Calculated properties

Q: What does r²SCAN give for a Ga dangling bond (backed by three N) with added O near the interface of Si3N4 on the polar faces of Al0.25Ga0.75N (0.6 Å into the Al0.25Ga0.75N from interface 1, the metal face, (0001), of Al0.25Ga0.75N against Si3N4) (remark: one site in one model; the site was built around H, so may be tight; a lower structure may be missing; the passivant also bonds to other atoms; not checked against measurements)?
A: The passivation reaction energy (negative if exothermic) exchanging atoms with O2 molecules (Fermi level at mid-gap of Al0.25Ga0.75N) is -3.41 eV and the passivation reaction energy (negative if exothermic) from H2O, releasing H2 (Fermi level at mid-gap of Al0.25Ga0.75N) is -0.93 eV.